compound; symmetry; case; functional; remark; result
rocksalt magnesia; -; Na-Na pair (Na_Mg–Na_Mg), charge -1, spin 1/2, about C2v symmetry, nucleus: Mg with 6 O at 2.07 to 2.19 Å, 2.19 Å from the atom with the most spin, mean of 2 alike; HSE06; "HSE06, which gave the structure, may spread the hole too far; the isotropic part lacks core polarization"; "principal ²⁵Mg hyperfine value (smallest in size) 1.35 MHz; principal ²⁵Mg hyperfine value (middle in size) 2.01 MHz; principal ²⁵Mg hyperfine value (largest in size) 2.03 MHz"
splitting of Si(OH)3-OGe(OH)3 (model cluster for the oxide of SiGe) at its Si–O bond with H2F3⁻ as the etchant in aqueous medium; -; 3 added explicit waters, c(etchant) = 1 mol/L, along the associative path; B3LYP-D4/C-PCM; this method missed its lab check; Gibbs energy rise at 25 °C (between the two points that set ωB97M-V's barrier) 55.5 kJ/mol
amorphous GaZnO_x (Ga/Zn = 1/1); -; "O atom (bonded to 2 Ga and 2 Zn; 3.97 Å from the defect) at interstitial H (charge +1; as a hydroxyl; nearest metals Ga at 2.4 Å, Zn at 2.5 Å, Ga at 2.6 Å, Zn at 3.1 Å and Zn at 3.1 Å)"; r2SCAN; "such values missed their lab check; a learned potential made the glass; includes a lasting rearrangement of the glass"; "quadrupole coupling C_Q of ¹⁷O 2.37 MHz; field-gradient asymmetry η 0.33"
TiN(001)/a-Ta2O5/TiN(001) MIM structure; -; mean line of the regular N atoms inside the electrode in a stack; r2SCAN ΔSCF; one small model of the interface; core-level N 1s binding energy (from the Fermi level, calibrated to one measured line) 397.16 eV
CO2* → CO* + O* on the Al-terminated D0₂₃ ZrAl3(110) surface; -; -; RPBE//rev-vdW-DF2; -; "activation barrier from the adsorbed reactant 0.36 eV; energy of the transition state relative to the gas-phase reactant 0.12 eV"
tungsten monocarbide; P-6m2; randomly distributed substitutional Ru on W sites, 24% of W sites, equivalent to 11.8 per 100 total lattice sites; PBEsol; -; "root-mean-square displacement of the atoms from their lattice sites 0.02 Å; largest principal strain against the perfect crystal at equal volume (in any cell, uncertain by up to 2 points) 0.3 %"
reaction MoH2Cp2* + H* → MoH2(Cp)* + CpH* on Mo(110) precovered with 4.6 H per nm²; -; lateral cell area: 1.75 nm²; harmonic transition-state theory on optB88-vdW//rev-vdW-DF2; "the same calculation in rev-vdW-DF2 missed its lab check on clean surfaces' barriers; an adsorbate's ring lies on the surface, and has nearly left its metal; the barrier may be too low, as DFT didn't follow the whole path; DFT didn't follow the whole path; may be too fast, as any rise to the separated fragments isn't counted"; log10 of the forward rate constant in s⁻¹ (200 °C, per site at unit coverages) 0.4
amorphous phase of In-Ga-Zn-O with 1:3:6 cation stoichiometry; -; "nearest metal to an H on metal at an O vacancy holding one H (charge -1; with two electrons trapped on metals)"; LAK ΔSCF on r2SCAN geometries; "not checked against measurements; a learned potential made the glass; most sites may ionize in a larger cell; most sites are probably less stable than at charge +1"; scatter (1σ) of the core-level Ga 2p binding-energy shift (over 11 sites where that is Ga) 0.26 eV
gaseous CoFCl(tmeda); -; name: chlorofluoro(tetramethylethylenediamine)cobalt; ωB97M-V without VV10//ωB97X-D3(BJ); not checked against measurements; mean static electronic polarizability 19.1 Å³
carbon; Fd-3m; Al-Mg pair (Al_C–Mg_C), charge +1, spin 1, about C3v symmetry, nucleus: C with 4 C at 1.54 to 1.55 Å, 2.52 Å from the atom with the most spin, mean of 3 alike; HSE06; -; "isotropic ¹³C hyperfine coupling a 2.85 MHz; axial ¹³C hyperfine coupling b (A∥ = a + 2b) -0.61 MHz; net spin on the atom (in its Voronoi cell) 0.010 electrons; net s spin on the atom (in its PAW sphere) 0.001 electrons; net p spin on the atom (in its PAW sphere) 0.008 electrons"
amorphous In-Ga oxide (In:Ga = 2:1); -; O atom (neighbours In at 2.07 Å (which has 5 O), In at 2.08 Å (5 O), In at 2.11 Å (6 O)), defect-free, quenched sample 6, 1 eV broadening, energy scale calibrated to ZnO's measured peak; r2SCAN with a full core hole; "such values missed their lab check; a learned potential made the glass"; peak energy of the O K-edge absorption (5th of 5 peaks) 547.1 eV
SnF4(001); -; reaction Sn* + 4 F* + 2 CH3SH(g) → Sn vacancy + SnF2(SCH3)2(g) + 2 HF(g) at a top Sn atom (originally bonded to 6 F), A = 1.65 nm² per surface cell; RPBE//r2SCAN+rVV10; r2SCAN+rVV10 missed its lab check on which materials etch; overall reaction energy per atom removed 1.02 eV
hydroxylated m-ZrO2(-111) with 4.5 bridging OH/nm²; -; band of the symmetric Mo-O stretch of O bonded to Mo and Zr (one mode per cell) at the reacting site after the step O-H* + MoO2Cl2 → O-MoO2Cl* + HCl, A_cell = 1.3 nm²; r2SCAN+rVV10; "not checked against measurements; the product may have lower forms"; infrared intensity (per cell, field normal to the surface) 60 km/mol
bare (0001) face of beta-Si3N4; -; "surface N atom (bonded to 2 Si, and to Ta of the adsorbate; 0.1 Å below the adsorbate-free surface's top heavy atom) beside reacted Ta(NMe2)5 (split into C8H23N4Ta (on N and Si), H (on N) and C2H6N (on Si)), surface coverage 0.67 nm⁻²"; HSE06 ΔSCF on r2SCAN+rVV10 geometries; "its lab check passed, but had no case like this; the surface is metastable, as it has a lower form; other products may be lower"; "core-level N 1s binding energy (from the vacuum level of the adsorbate-free surface, calibrated to one measured line) 402.13 eV; core-level N 1s binding-energy shift (relative to the substrate's own line) -0.52 eV"
amorphous InGaZnO4 (cooled at 3 K/ps); -; "O atom (bonded to 3 In and 1 Ga; 3.21 Å from the defect) at an O vacancy (charge +2; the missing O was bonded to 2 In and 1 Ga; nearest metals In at 2.0 Å, Ga at 2.1 Å, Ga at 2.5 Å, In at 2.7 Å and Ga at 3.3 Å)"; r2SCAN; "such values missed their lab check; a learned potential made the glass; the sign means little, as η is near 1"; "quadrupole coupling C_Q of ¹⁷O -1.64 MHz; field-gradient asymmetry η 0.92"
amorphous In-Zn oxide (In:Zn = 1:2); -; "O atom (bonded to 1 In and 3 Zn; 3.25 Å from the defect) at an O vacancy (charge 0; the missing O was bonded to 2 In and 2 Zn; nearest metals In at 1.5 Å, Zn at 1.9 Å, Zn at 2.4 Å, In at 2.5 Å and Zn at 2.9 Å)"; r2SCAN; "such values missed their lab check; a learned potential made the glass; includes a lasting rearrangement of the glass"; "quadrupole coupling C_Q of ¹⁷O 3.05 MHz; field-gradient asymmetry η 0.17"
amorphous GaZnO_x (Ga/Zn = 1/5); -; O atom (neighbours Zn at 1.94 Å (which has 4 O), Zn at 1.97 Å (5 O), Zn at 1.99 Å (4 O), Zn at 2.06 Å (4 O)), no defects, quench #6, broadening = 1 eV, energy calibrated to expt. ZnO peak; LAK with a full core hole on r2SCAN geometries; "not checked against measurements; a learned potential made the glass"; "peak cross-section of the O K-edge absorption (1st of 4 peaks) 1.12 Mb; peak cross-section of the O K-edge absorption (2nd of 4 peaks) 0.78 Mb; peak cross-section of the O K-edge absorption (3rd of 4 peaks) 0.48 Mb; peak cross-section of the O K-edge absorption (4th of 4 peaks) 0.38 Mb"
pentatitanium trisilicide; P6_3/mcm; interstitial B atom (B_i), p(B2H6) = p(H2) = 1 bar, assuming no compound formation; RPBE on rescaled r2SCAN geometries; "not checked against measurements; beyond the dilute limit, so only a formal value"; "log10 of the solubility in B atoms per host atom (100 °C) 18.5; log10 of the solubility in B atoms per host atom (400 °C) 12.2; log10 of the solubility in B atoms per host atom (800 °C) 9.3"
diamond cubic elemental silicon; -; interstitial Zn atom (Zn_i), net charge: +1, unpaired electrons: 1; r2SCAN + T-matrix; "not checked against measurements; leaves out scattering by the defect's spin or reorientation"; lowest resonant phonon-scattering frequency (sharp or broad, from the scattering phase shifts) 2.6 THz
La2Si2O7 in the amorphous state; -; reaction Si-O + HBr → Si-Br + H-O of one molecule with one Si-O bond, one scissile bond of 1.66 Å selected for a low-lying transition state, with 4 O around the target Si and 2 Si around the leaving O, whose other bond is at 123° to it; PBE0-D3(BJ) on r2SCAN+rVV10 geometries; "a learned potential made the glass; the molecule is no longer intact at the start"; calculated gap of the cell at Γ (with the molecule beside it, before it reacts) 6.63 eV
amorphous phase of In-Ga-Zn-O with 3:2:1 cation stoichiometry; -; "In atom (neighbours O at 2.05, 2.16, 2.19, 2.21, 2.36 and 2.60 Å; nearest metal Zn at 3.18 Å; 4.51 Å from the defect) at an O vacancy with one H 3.1 Å away (charge 0; as H on metal; the missing O was bonded to 2 In and 2 Ga; the metals nearest to the vacant site are Zn at 2.2 Å, In at 2.2 Å, In at 2.3 Å, In at 2.5 Å and Ga at 3.6 Å)"; r2SCAN; "a learned potential made the glass; it may ionize in a larger cell; this form is never the stable one in HSE06"; "net s spin on the atom (in its PAW sphere) 0.011 electrons; net p spin on the atom (in its PAW sphere) 0.002 electrons; net d spin on the atom (in its PAW sphere) 0.000 electrons"
bixbyite indium sesquioxide; -; Mo-vacancy pair (Mo_In–V_In), charge +1, spin 1/2, on the In site with 6 O at a mean 2.18 Å and the In site with 6 O at a mean 2.19 Å, about C1 symmetry, nucleus: In with 6 O at 2.11 to 2.22 Å, 2.16 Å from the atom with the most spin; HSE06; "this charge is never the stable one; the isotropic part lacks core polarization"; "principal ¹¹⁵In hyperfine value (smallest in size) -120 MHz; principal ¹¹⁵In hyperfine value (middle in size) -123 MHz; principal ¹¹⁵In hyperfine value (largest in size) -128 MHz"
diamond-cubic Ge; Fd-3m; As on Ge's site next to a vacancy of Ge, net spin 1 μB at charge 0 and 0 μB at charge -1; HSE06; "the spin is unsure; depends on the cell's size"; "transition level above valence band (0/-1) 0.17 eV; transition level below conduction band (0/-1) 0.63 eV"
dangling bond on a Ga atom back-bonded to two As and one O, near the interface between Al2O3 and GaAs(001) terminated by Ga; -; 0.8 Å into the GaAs from interface 1, the upper cation-terminated (001) face of GaAs against Al2O3, total charge 0, reaction: Ga• + H2 → Ga-H + H; r2SCAN; "one path at one site in one model; not checked against measurements"; reaction energy from separated reactants to separated products 1.49 eV
rock-salt TaC; Fm-3m; N on C's site next to a vacancy of C, in the lowest form on its migration path; PBEsol; "a rival form or path lies close; not checked against measurements"; "lowest principal value of the elastic dipole (positive if it expands the crystal) -5.5 eV; middle principal value of the elastic dipole (positive if it expands the crystal) -5.3 eV; highest principal value of the elastic dipole (positive if it expands the crystal) -5.1 eV"
the reaction 1/2 [ScCl3]2(g) + SiCl4(g) + 7/2 H2(g) → ScSi(s) + 7 HCl(g); -; -; ωB97M(2) with measured sublimation enthalpies and rev-vdW-DF2's formation energy of the solid; the same calculation in ωB97M-V missed its lab check; reaction enthalpy at 298 K 6.40 eV
hexagonal gallium(III) nitride; -; Fe-vacancy pair (Fe_Ga–V_Ga), spin state with total moment 3 μB for defect charge +1 and 2 μB for defect charge 0; HISS; "the spin is unsure; may be a broken-symmetry spin state; such values missed their lab check"; "vertical emission energy if radiative (electron capture at charge +1) 2.21 eV; vertical photoionization energy (electron release from charge 0) 3.50 eV; vertical emission energy if radiative (hole capture at charge 0) 0.55 eV; vertical photoionization energy (hole release from charge +1) 1.85 eV"
amorphous In-Ga oxide (In:Ga = 3:1); -; "O atom (neighbours Ga at 1.98 Å (which has 5 O), In at 2.19 Å (4 O), In at 2.26 Å (6 O), In at 2.30 Å (5 O); 2.63 Å from the defect) at an O vacancy holding one H (charge +1; as H on metal; the missing O was bonded to 3 In and 1 Ga; nearest metals In at 2.1 Å, In at 2.1 Å, Ga at 2.4 Å, In at 2.6 Å and In at 3.6 Å)"; HSE06 on r2SCAN geometries; "such values missed their lab check; a learned potential made the glass"; "quadrupole coupling C_Q of ¹⁷O -1.49 MHz; field-gradient asymmetry η 0.45"
bilayer of MoSiGeN4 (N-Ge-N-Mo-N-Si-N from the bottom) on WSi2N4 in AbBcBbA BcCaCcB stacking; -; stacking listed bottom to top, anions in uppercase, layers strained to a common in-plane lattice constant; rev-vdW-DF2; not checked against measurements; "valence band maximum relative to the vacuum above -4.579 eV; conduction band minimum relative to the vacuum above -3.953 eV"
ligand-dissociation step Ir(cyclo[CCHCHCHCH])(CO)2* ⟶ Ir(CO)2* + cyclo[CCHCHCHCH]* at the Ir(100) surface; -; -; harmonic transition-state theory on optB88-vdW//rev-vdW-DF2; the same calculation in rev-vdW-DF2 missed its lab check on barriers; log10 of the backward rate constant in s⁻¹ (300 °C, per site at unit coverages) 10.0
S vacancy near the a-HfO2/monolayer-WS2 interface; -; d = 1.5 Å from interface 1 into ML WS2; HSE06+D3(BJ); "one site in one model; this method missed its lab check"; transition level above valence band of monolayer WS2 (0/-1) 1.53 eV
amorphous phase of In-Ga-Zn-O with 1:1:2 cation stoichiometry; -; "O atom (bonded to 1 In, 1 Ga and 2 Zn; 3.49 Å from the defect) at an O vacancy with one H 3.4 Å away (charge -1; as H on metal; the missing O was bonded to 1 Ga and 3 Zn; the metals nearest to the vacant site are Zn at 1.5 Å, Ga at 1.6 Å, Zn at 2.8 Å, Zn at 3.3 Å and Zn at 3.4 Å)"; r2SCAN; "such values missed their lab check; a learned potential made the glass; metals trap two of the electrons, and in HSE06 such forms are almost never as stable as charge +1"; "quadrupole coupling C_Q of ¹⁷O 2.09 MHz; field-gradient asymmetry η 0.18"